* trigonal CdZnSnSb₂Te (space group P3m1, no. 156), temperature: 300, doping: 20: a constant relaxation time in r2SCAN n-type Seebeck coefficient S (CRTA, n = 10²⁰ cm⁻³, T = 300 K) -67 uV/K, CRTA Seebeck coefficient α at a p-type carrier density of 10²⁰ cm⁻³ and 300 K 27 uV/K